Calculated properties

According to r²SCAN+rVV10, ScAlGe in Cmcm has an electronic density of states near the Fermi level (within about 0.2 eV) of 0.281 states/eV per atom. At the HSE06 level, Ni3Co4Pt3 in P3m1 shows a net spin moment of 1.17 μB/atom.